bare TiN(100) slab, reaction Zr(NMe2)4 → C8H23N4Zr* + H* (by C-H scission, on the surface's metal atoms; Zr(NMe2)4 = tetrakis(dimethylamido)zirconium) at a full inhibitor layer of bis(dimethylamino)dimethylsilane (bound by SiMe2(NMe2)2 → SiC4H12N* + C2H6N*; 1.1 per nm²), less one molecule per cell,, 1.78 nm² cell, gas at 10 Pa by transition-state theory on rev-vdW-DF2//r²SCAN+rVV10 (remark: not checked against measurements; its electronic state is in doubt; with estimated vibrations) => Arrhenius activation energy of the reaction from the adsorbed state (250 °C) 1.39 eV, log10 of the rate constant of the reaction from the adsorbed state in s⁻¹ (250 °C) -0.3, log10 of the reverse rate constant in s⁻¹ (250 °C) 7.2, log10 of the reaction probability per collision (250 °C) 0.0
bare Ru(0001), reaction Ru(cymene)(chd) → C16H21Ru* + H* (by C-H scission; Ru(cymene)(chd) = (1,3-cyclohexadiene)(p-cymene)ruthenium) at a full inhibitor layer of butanethiol (bound by BuSH → C4H9S* + ½ H2; 5.7 per nm²), 1.57 nm² cell, gas at 10 Pa by transition-state theory on r²SCAN+rVV10 (remark: not checked against measurements; from a constrained structure, not a true saddle; with estimated vibrations) => Arrhenius activation energy of the reaction from the adsorbed state (250 °C) 6.36 eV, log10 of the prefactor of the reaction from the adsorbed state in s⁻¹ (250 °C) 12.3, log10 of the rate constant of the reaction from the adsorbed state in s⁻¹ (250 °C) -49.0, log10 of the reaction probability per collision (250 °C) -62.6
clean Cu(111) surface, reaction Ru(tmm)(CO)3 → Ru(tmm)(CO)2* + CO* (Ru(tmm)(CO)3 = tricarbonyl(trimethylenemethane)ruthenium) at a full inhibitor layer of ethanol (bound by EtOH → C2H5O* + ½ H2; 4.7 per nm²), less one molecule per cell,, 1.48 nm² cell, gas at 10 Pa by transition-state theory on rev-vdW-DF2//r²SCAN+rVV10 (remark: not checked against measurements; from a constrained structure, not a true saddle; the inhibitors move aside, over an unknown barrier; the top may be a constrained point on the way into the layer; with estimated vibrations) => Arrhenius activation energy of the reaction from the adsorbed state (250 °C) 1.32 eV, log10 of the rate constant of the reaction from the adsorbed state in s⁻¹ (250 °C) 0.8, log10 of the reverse rate constant in s⁻¹ (250 °C) 3.9, log10 of the forward rate per site in s⁻¹, ignoring the reverse reaction (250 °C) -9.2
amorphous Al2O3 with 7.2 OH per nm², reaction [C2H5O]* + Mo(cht)(CO)3 → [C2H5O]Mo(cht)(CO)2* + CO (Mo(cht)(CO)3 = tricarbonyl(cycloheptatriene)molybdenum) at a full inhibitor layer of ethanol (bound by EtOH + OH* → C2H5O* + H2O; 5.4 per nm²), less one molecule per cell,, 1.11 nm² cell, gas at 10 Pa by transition-state theory on ωB97M-V//r²SCAN+rVV10 (remark: not checked against measurements; a spectator ligand has slipped on or left its metal; from a constrained structure, not a true saddle; one patch of a glass that a learned potential made; the slab has a lower form; with estimated vibrations) => Arrhenius activation energy of the reaction from the adsorbed state (250 °C) 1.19 eV, log10 of the rate constant of the reaction from the adsorbed state in s⁻¹ (250 °C) 1.7, log10 of the reverse rate constant in s⁻¹ (250 °C) 9.3, log10 of the reaction probability per collision (250 °C) -8.2
model SiOCH surface (methylated a-SiO<sub>2</sub>, 2.8 Si-CH<sub>3</sub> and 1.4 OH per nm²) bearing O-MoOCl<sub>3</sub>* formed from O-H* and MoOCl<sub>4</sub> with release of HCl, reaction MoOCl3* + H2 → MoHOCl2* + HCl, 1.45 nm² cell, gas at 10 Pa by transition-state theory on rev-vdW-DF2//r²SCAN+rVV10 (remark: not checked against measurements; one patch of a glass that a learned potential made; the reference surface relaxed to a lower form; the slab may have a lower form) => Arrhenius activation energy of the reaction from the adsorbed state (250 °C) 1.17 eV, log10 of the rate constant of the reaction from the adsorbed state in s⁻¹ (250 °C) -1.4, log10 of the reverse rate constant in s⁻¹ (250 °C) 7.1, log10 of the reaction probability per collision (250 °C) -13.9
OH/NH-covered β-Si<sub>3</sub>N<sub>4</sub>(0001), with 6.0 OH nm⁻² and 6.0 NH nm⁻², reaction Ru(tmm)(CO)3 → Ru(tmm)(CO)2* + CO (Ru(tmm)(CO)3 = tricarbonyl(trimethylenemethane)ruthenium) at a full inhibitor layer of (dimethylamino)trimethylsilane (bound by SiMe3(NMe2) + H* → SiC3H9* + C2H7N; 2.0 per nm²), 1.50 nm² cell, gas at 10 Pa by transition-state theory on r²SCAN+rVV10 (remark: not checked against measurements; a higher saddle may lie on the way; an unconfirmed saddle; the slab has a lower form; with estimated vibrations) => Arrhenius activation energy of the reaction from the adsorbed state (250 °C) 2.91 eV, log10 of the prefactor of the reaction from the adsorbed state in s⁻¹ (250 °C) 13.6, log10 of the rate constant of the reaction from the adsorbed state in s⁻¹ (250 °C) -14.5, log10 of the reverse rate constant in s⁻¹ (250 °C) 8.7, log10 of the reaction probability per collision (250 °C) -28.8
amorphous HfO<sub>2</sub> with 6.7 OH/nm², reaction O-H* + Ru(EtCp)2 → O-Ru(EtCp)* + EtCpH (Ru(EtCp)2 = bis(ethylcyclopentadienyl)ruthenium) at a full inhibitor layer of butanethiol (bound by BuSH + OH* → C4H9S* + H2O; 3.3 per nm²), less one molecule per cell,, 1.19 nm² cell, gas at 10 Pa by transition-state theory on optB88-vdW//r²SCAN+rVV10 (remark: not checked against measurements; a lower path may exist; one patch of a glass that a learned potential made; with estimated vibrations) => Arrhenius activation energy of the reaction from the adsorbed state (250 °C) 2.11 eV, log10 of the rate constant of the reaction from the adsorbed state in s⁻¹ (250 °C) -7.8, log10 of the reverse rate constant in s⁻¹ (250 °C) 4.6, log10 of the forward rate per site in s⁻¹, ignoring the reverse reaction (250 °C) -10.2
bare W(110), reaction MoO2Cl2 → MoOCl2* + O* at a full inhibitor layer of pyridine (bound by pyridine → C5H4N* + ½ H2; 4.7 per nm²), 1.48 nm² cell, gas at 10 Pa by transition-state theory on rev-vdW-DF2//r²SCAN+rVV10 (remark: not checked against measurements; from a constrained structure, not a true saddle; the adsorbed precursor is ionized, so this holds only at about one per cell; the inhibitors move aside, over an unknown barrier; the rate leaves out the wait in a deeper state, so may be far too fast; the top may be a constrained point on the way into the layer; with estimated vibrations) => Arrhenius activation energy of the reaction from the adsorbed state (400 °C) 0.61 eV, log10 of the rate constant of the reaction from the adsorbed state in s⁻¹ (400 °C) 7.5, log10 of the forward rate per site in s⁻¹, ignoring the reverse reaction (400 °C) 0.3
clean Co(0001) surface, reaction Ru(EtCp)2 → C14H17Ru* + H* (by C-H scission; Ru(EtCp)2 = bis(ethylcyclopentadienyl)ruthenium) at a full inhibitor layer of 3-hexyne (bound by hexyne → C6H9* + ½ H2; 3.4 per nm²), less one molecule per cell,, 1.47 nm² cell, gas at 10 Pa by transition-state theory on rev-vdW-DF2//r²SCAN+rVV10 (remark: not checked against measurements; with estimated vibrations) => Arrhenius activation energy of the reaction from the adsorbed state (250 °C) 0.84 eV, log10 of the rate constant of the reaction from the adsorbed state in s⁻¹ (250 °C) 5.0, log10 of the reverse rate constant in s⁻¹ (250 °C) 7.8, log10 of the reaction probability per collision (250 °C) -7.4